[DFT (r2SCAN)] Mn₃NbTi₂ (space group P4/mmm): volume = 13.9 Å³ per atom
[r2SCAN+rVV10] Cs3NaU2Te6 (space group C2/m): volume = 40.1 Å³ per atom
[DFT (r2SCAN)] CuUP₂ (space group I4/mmm): volume = 17.0 Å³ per atom
[DFT (r2SCAN)] AlGaIrNi (space group P4mm): volume = 12.8 Å³ per atom
[r2SCAN+U] MnNaCs₂F₆ (space group I4/mmm): volume = 16.6 Å³ per atom
[DFT (r2SCAN)] C14 Laves phase ThMn2 (space group P63/mmc): volume = 20.4 Å³ per atom
[DFT (r2SCAN)] RhRuMnZr (space group F-43m): volume = 15.7 Å³ per atom
[r2SCAN+rVV10] GaInAu₂Se₄ (space group I-4): volume = 25.6 Å³ per atom
[DFT (r2SCAN)] Ag3Sb4S8 (space group C2/m): volume = 22.0 Å³ per atom
[DFT (r2SCAN)] GaAgCa₂N (space group P2₁/m): volume = 19.7 Å³ per atom
[r2SCAN+rVV10] MgBi₂Te₄ (space group R-3m): volume = 32.6 Å³ per atom
[DFT (r2SCAN)] In₆Sr₃Ba₂ (space group P-6m2): volume = 34.6 Å³ per atom
[DFT (r2SCAN)] Ti2RhPdCu2Al2 (space group P-4m2): volume = 14.0 Å³ per atom
[r2SCAN+rVV10] Rb2SnBr3Cl (space group Immm): volume = 38.4 Å³ per atom
[r2SCAN+rVV10] CaHgCl2 (space group R-3m): volume = 30.8 Å³ per atom
[r2SCAN+rVV10] C12H10CdCl2N2O6 (space group P21/c): volume = 11.2 Å³ per atom
[DFT (r2SCAN)] ZnRh₄Zr₂Sc (space group R-3m): volume = 16.3 Å³ per atom
[DFT (r2SCAN)] Zn₄RhNi₅ (space group P4/mmm): volume = 11.7 Å³ per atom
[DFT (r2SCAN)] Zn₂Pd₃Ca (space group P6/mmm): volume = 17.6 Å³ per atom
[r2SCAN+rVV10] USc₂Cs₃Se₆ (space group C2/m): volume = 30.5 Å³ per atom
[DFT (r2SCAN)] BaAgScSe2S (space group Cmcm): volume = 24.5 Å³ per atom
[r2SCAN+rVV10] C₁₉H₁₆ClNO (space group P-1): volume = 9.5 Å³ per atom
[DFT (r2SCAN)] Ru₃Hf₃SiP₂ (space group P-62m): volume = 15.1 Å³ per atom
[DFT (r2SCAN)] AlIrNiSc (space group F-43m): volume = 14.4 Å³ per atom
[r2SCAN+rVV10] C20H16MnN6O10 (space group P-1): volume = 9.3 Å³ per atom
[DFT (r2SCAN)] InPt₂Ca (space group P6₃/mmc): volume = 20.3 Å³ per atom
[DFT (r2SCAN)] Sr2BeP2 (space group Cmc21): volume = 24.8 Å³ per atom
[r2SCAN+rVV10] RbGeBr2F (space group P21/m): volume = 33.0 Å³ per atom
[DFT (r2SCAN)] IrCdCa₂O₆ (space group R-3): volume = 12.9 Å³ per atom
[DFT (r2SCAN)] AuPt₂Mg (space group P4/mmm): volume = 15.8 Å³ per atom
[r2SCAN+rVV10] Pu₂TlK₃S₆ (space group C2/m): volume = 27.2 Å³ per atom
[DFT (r2SCAN)] Mg4Au5Ga (space group P4/mmm): volume = 17.4 Å³ per atom